polar o-phase (Pca21) ZrO2 (001) film with 12 layers of metal ions and vacuum on both sides, polar along c, each face carrying 2 H2O per 27 Å² cell, with 1 H⁺ fewer on the positive face and 1 more on the negative face by one-shot HSE06 on r2SCAN+rVV10 orbitals and geometries (remark: this method missed its lab check; sensitive to the arrangement of H; the k-mesh can miss a band edge) → ionisation energy I from bulk Ev at the surface with positive bound charge 6.98 eV, ionisation potential from the bulk valence band maximum at the negatively polarised face 6.04 eV
a free-standing (001) film of 6 cation layers cut from monoclinic (P21/c) Hf0.5Zr0.5O2, Hf and Zr in alternate planes, with 1 HF taken up on each face per 27 Å² cell by HSE06 on r2SCAN+rVV10 geometries (remark: not checked against measurements; sensitive to the arrangement of H; the k-mesh can miss a band edge) → ionisation potential referenced to the higher of the two faces' vacuum levels 8.68 eV, ionisation energy on the lower-vacuum-level side 8.58 eV, electron affinity Eea of the termination with the higher vacuum energy 3.13 eV, electron affinity (EA) on the lower-vacuum-level side 3.03 eV, calculated E_gap (counting any surface states) 5.55 eV
a free-standing (110) film of 5 cation layers cut from polar orthorhombic (Pmn21) HfO2, indexed on a 3.4 × 5.1 × 3.8 Å cell, bare by one-shot HSE06 on r2SCAN+rVV10 orbitals and geometries (remark: not checked against measurements; the k-mesh can miss a band edge) → ionization energy averaged over both surfaces 7.61 eV, Eea averaged over the two sides 2.34 eV, calculated E_gap (counting any surface states) 5.27 eV